The etch step (*N)2GeF2 + HF(g) → (*N)GeF3···*NH (HF adding across the Ge-N back bond; once the site has reacted with 1 HF; Ge in place of the reacting Si atom; the site also has a dative bond to *NH2) on (0001) surface of β-Si3N4 with 6.0 NH2 nm⁻² and 6.0 NH nm⁻² (1.50 nm² cell) was studied in r2SCAN+rVV10, where its r(Ge-F) at the TS, bond formed equals 2.43 Å, its r(N-H) at the TS, bond formed equals 1.21 Å, its F-H separation at the saddle point (bond broken in the reaction) equals 1.24 Å and its lower limit of the imaginary vibrational frequency at the transition state equals 431 1/cm.
The (110) antiphase boundary in AlSb in #216 (under 2% tensile biaxial strain in the plane, repeated every 30 Å) was studied in r2SCAN meta-GGA (remark: not checked against measurements), where its calculated band gap of the perfect crystal equals 1.320 eV.
Within rev-vdW-DF2, the reaction AlH(CH3)Cl* → AlHCl* + CH3* on Al/Co-terminated CoAl(110) (remark: this method puts whole depositions too far uphill) is found to have a ΔE of reaction with adsorbates at infinite separation of -0.26 eV.
gaseous GaMeF2 (name: difluoro(methyl)gallium) was studied in r2SCAN-D4//ωB97X-D3(BJ) (remark: not checked against measurements), where its adiabatic ionization energy (AIE) equals 10.85 eV, its AEA equals 0.93 eV and its vertical detachment energy (VDE) of the anion equals 2.01 eV.
Mo(CH3NCH2) adsorbed on the Mo(111) surface was studied in RPBE//rev-vdW-DF2 (remark: the same calculation in rev-vdW-DF2 missed its lab check), where its formation energy ΔE_f with respect to solid molybdenum and gaseous CH4, NH3 and H2 equals 2.17 eV.
Within HSE06-D3(BJ)//r2SCAN+rVV10, the reaction Cl* + H* → HCl(g) (recombinative desorption) at the two atoms of one dimer (Si-Cl and Si-H) on otherwise clean 2×1-reconstructed Si(001) under an in-plane strain of +1.5% (2.44 nm² cell) (remark: not checked against measurements) is found to have a reaction energy to the separated products of 2.86 eV, a reaction energy to the adsorbed products, before desorption of 2.76 eV and a desorption energy of the gas-phase product of 0.10 eV.
LiPd in #187 (r2SCAN structure) was studied in PBEsol + Boltzmann transport with a constant relaxation time (remark: the same calculation in r2SCAN missed its lab check on Hall coefficients for a constant mean free path; so anisotropic that a polycrystal's value can lie far from the mean), where its ordinary Hall coefficient R_0 at 295 K in a weak field parallel to a (negative for electron-like carriers) equals -1.22 ×10⁻¹⁰ m³/C, its low-field ordinary R_H (295 K, H ∥ c) equals -1.67 ×10⁻¹⁰ m³/C and its directionally averaged low-field Hall coefficient R_0 at T = 295 K equals -1.37 ×10⁻¹⁰ m³/C.
Within HSE06 on r2SCAN geometries, interstitial Ge in a-SiCN:H with 39 at.% H (mean over cells' lowest sites) (remark: not checked against measurements; the glass is a bond-switching model) is found to have a transition level ε(+2/0) measured from the VBM of 1.23 eV.
the gas-phase oxidative addition Ru(CH3)Cp(CO) + SiH2Cl2 → Ru(SiH2Cl)(CH3)CpCl(CO) was studied in transition-state theory with Eckart tunneling on ωB97M-V//ωB97X-D3(BJ) (remark: this method missed its lab check on rates; part of the path wasn't followed, so the barrier may be higher; overstated, as the saddle lies below the reactants; may be far slower at low pressure; the pair may be trapped as a complex), where its decadic logarithm of the reaction rate constant in cm³ per molecule per second at 100 °C in the high-pressure limit equals -10.8, its decadic logarithm of the reaction rate constant in cm³ per molecule per second at 200 °C in the high-pressure limit equals -11.9, its decadic logarithm of the reaction rate constant in cm³ per molecule per second at 300 °C in the high-pressure limit equals -12.6 and its decadic logarithm of the reaction rate constant in cm³ per molecule per second at 400 °C in the high-pressure limit equals -13.1.
Within transition-state theory on HSE06-D3(BJ)//r2SCAN+rVV10, the reaction O-H* + Ru(tmm)(CO)3 → O-Ru(CO)3(tmm·H)* (Ru(tmm)(CO)3 = tricarbonyl(trimethylenemethane)ruthenium) at a full inhibitor layer of (tert-butyl)(dimethylamino)dimethylsilane (bound by SiMe2(tBu)(NMe2) + H* → SiC6H15* + C2H7N; 2.1 per nm²), less one molecule per cell, on amorphous SiO2 with 4.1 OH/nm² (1.45 nm² cell, gas at 10 Pa) (remark: not checked against measurements; from a constrained structure, not a true saddle; one patch of a glass that a learned potential made; the product can fall back, so it assumes a further step that takes 1 s; the slab has a lower form; with estimated vibrations) is found to have a lg(r_net / s⁻¹) per site, competing pathways excluded, T = 150 °C of -11.1, a lg(r_net / s⁻¹) per site, competing pathways excluded, T = 250 °C of -11.7 and a lg(r_net / s⁻¹) per site, competing pathways excluded, T = 350 °C of -12.1.
Within transition-state theory on optB88-vdW//r2SCAN+rVV10, the reaction O-H* + HfCp(OMe)3 → O-Hf(OMe)3* + CpH (HfCp(OMe)3 = (cyclopentadienyl)trimethoxohafnium) on amorphous TiO2 with 4.1 OH/nm² (1.46 nm² cell, gas at 10 Pa) (remark: r2SCAN+rVV10 missed its lab check on sticking probabilities; a higher saddle may lie on the way; one patch of a glass that a learned potential made; with estimated vibrations) is found to have a lg(r_net / s⁻¹) per site, competing pathways excluded, T = 150 °C of 3.7, a lg(r_net / s⁻¹) per site, competing pathways excluded, T = 250 °C of 4.1, a lg(r_net / s⁻¹) per site, competing pathways excluded, T = 350 °C of 3.6 and a lg(r_net / s⁻¹) per site, competing pathways excluded, T = 450 °C of 2.4.
Within HSE06 hybrid DFT, a silicon monovacancy (VSi) in 4H-SiC (4H polytype, charge -2, spin 1, on the quasi-cubic site of Si, about Cs symmetry) (remark: such values missed their lab check; not fully relaxed; not corrected for spin contamination) is found to have a spin-spin contribution to the zero-field splitting D of 1856 MHz and an unsigned ZFS E value (electron spin dipolar term only) of 150 MHz.
V_O near the a-Al2O3/a-InGa3Zn2O8 interface (3.0 Å into the amorphous Al2O3 from interface 1, at a site bonded to 3 Al) was studied in HSE06 hybrid DFT (remark: one site in one model; this method missed its lab check), where its a_iso (27Al, atom with the most spin, q = +1) equals 473.3 MHz.
gaseous Rh(EtCp)(C2H4)2 (name: (ethylcyclopentadienyl)bis(ethylene)rhodium) was studied in ωB97X-D3(BJ), where its net Hirshfeld charge on the Rh atom equals 0.36 e, its q_Hirshfeld(EtCp) equals -0.09 e and its Hirshfeld charge on each ethylene ligand equals -0.14 e.
Within ωB97X-D3(BJ), gaseous SiMe2(vinyl) (name: dimethyl(vinyl)silicon) is found to have a net Hirshfeld charge on the Si atom of 0.28 e, a Hirshfeld partial charge on each Me ligand of -0.08 e, a Hirshfeld group charge q(CH=CH₂) of -0.11 e, a spin population (Hirshfeld) of the silicon atom of 0.71, a Hirshfeld spin population of each methyl group bound to the central atom of 0.07 and a vinyl Hirshfeld spin population of 0.14.
Within DFT-LDA, Zr-doped SrTiO3 perovskite (1 Zr replacing Ti per 4 f.u.) ((001) film clamped to the lattice of LaNiO3, space group P4, pseudocubic axes a ≤ b) (remark: not checked against measurements; for one orientation of the dopants; the cell is polar, so this may be a frozen ferroelectric's response; omits the quantum motion that keeps real SrTiO3 non-polar; includes local shifts around the defects) is found to have an ionic polarization calculated from formal charges of 15.0 μC cm⁻².
An In atom (bonded to 5 O; 2.78 Å from the defect) at interstitial H (charge -1; as a hydroxyl; nearest metals Ga at 2.4 Å, In at 2.8 Å, In at 2.8 Å, Ga at 2.9 Å and Zn at 2.9 Å) in InGaZnO4 in a low-density amorphous state at 5.53 g/cm³ was studied in r2SCAN meta-GGA (remark: not checked against measurements; a learned potential made the glass; it may ionize in a larger cell; metals trap two of the electrons, and in HSE06 such forms are almost never as stable as charge +1; includes a lasting rearrangement of the glass; without the cell's charged background, about 0.2 eV higher per unit of positive charge; with the core hole its sign may differ), where its initial-state In 1s binding energy relative to the average for indium in the defect-free film equals 0.26 eV and its initial-state In 1s core-level binding energy shift relative to the same atom in the defect-free structure equals 0.20 eV.
lanthanum-doped wurtzite AlN (8.33% of cation sites) ((0001) film at +3% biaxial strain, one quasi-random Al44La4N48 cell) was studied in r2SCAN meta-GGA (remark: the same calculation in r2SCAN+rVV10 missed its lab check), where its square of the thickness-mode electromechanical coupling factor k_t equals 13.4 %.
A vacancy–nitrogen defect pair (VGa–NO) in monoclinic Ga2O3 (charge +3, spin 1/2, on the Ga site with 4 O at a mean 1.84 Å and the O site with 3 Ga at a mean 1.91 Å, about Cs symmetry, nucleus: N with 3 O at 1.32 to 1.33 Å, part of the defect and with the most spin) was studied in PBEsol on HSE06 geometries, where its isotropic hyperfine parameter A_iso of ¹⁴N equals 110 MHz, its ¹⁴N anisotropic hyperfine constant b (A∥ = a + 2b) equals 25.4 MHz, its ¹⁴N nuclear quadrupole coupling constant equals -5.51 MHz and its net spin within the atom's Voronoi cell equals 0.419 electrons.
Within harmonic transition-state theory on rev-vdW-DF2, the reaction AlH2(acac)* → AlH(acac)* + H* on Al-terminated RuAl(100) (acac: acetylacetonate) (remark: this method missed its lab check on barriers) is found to have a log10(k_1/s⁻¹), forward step, T = 200 °C of 7.1, a log10(k_1/s⁻¹), forward step, T = 300 °C of 8.2, a log10(k_1/s⁻¹), forward step, T = 400 °C of 9.1, a log10 of the reverse rate coefficient in s⁻¹ per surface site at 300 °C, for unit coverages of the reacting species of 10.0 and a log10 of the reaction probability per incident gas molecule at 300 °C of 0.0.
Within r2SCAN-D4/SMD//B3LYP-D4, aqueous-phase scission of the germanium–oxygen bond in Ge(OH)3-OGe(OH)3 (a molecular model for GeO2) by H2O2 (whose oxygen–oxygen bond stays intact) (3 further explicit waters, etchant at 1 mol/L, associative path) (remark: this method missed its lab check; in ωB97M-V/SMD it lies below a neighboring minimum, so is no barrier from that side) is found to have a Gibbs free energy of the first transition state (Ge-O bond formation and H transfer) relative to the separated reactants at 25 °C of 21.2 kJ mol⁻¹ and a ΔG of TS2 vs. separated reactants (H transfer, 25 °C) of 26.9 kJ mol⁻¹.
Within harmonic transition-state theory on r2SCAN+rVV10//rev-vdW-DF2, the reaction Ir(acac)(CO)2* → Ir(acac)(CO)* + CO* on Al/Ir-terminated IrAl(110) (acac: acetylacetonate) (remark: the same calculation in rev-vdW-DF2 missed its lab check on barriers) is found to have a log10(k_1/s⁻¹), forward step, T = 200 °C of 7.5, a log10(k_1/s⁻¹), forward step, T = 300 °C of 8.5, a log10(k_1/s⁻¹), forward step, T = 400 °C of 9.2, a log10 of the reverse rate coefficient in s⁻¹ per surface site at 300 °C, for unit coverages of the reacting species of 2.8 and a log10 of the reaction probability per incident gas molecule at 300 °C of 0.0.
Within r2SCAN+rVV10, one Ag adatom on unsupported graphene with one missing C atom, under 6% biaxial tension (at the transition state for passing through) is found to have a perpendicular distance from the mid-plane of the sheet of 0.00 Å, a net atomic charge of Ag from Bader analysis of 0.45 e, a Hirshfeld atomic spin moment, Ag of 0.62 Bohr magnetons, a net magnetic moment (spin) of 3 Bohr magnetons, a nearest-neighbor Ag–C distance of 1.93 Å and a sheet distortion energy (E_dist) of 0.68 eV.
the second transition state in the aqueous cleavage of the Si-N bond of Si(OH)2F-NHSiH3 (a cluster model of silicon nitride) by water (helped by H3PO4) (3 further explicit waters, etchant at 1 mol/L, associative path; at this point: H transfer) was studied in B3LYP-D4/C-PCM, where its distance between the central Si and the leaving N equals 1.795 Å and its imaginary frequency magnitude equals 872 1/cm.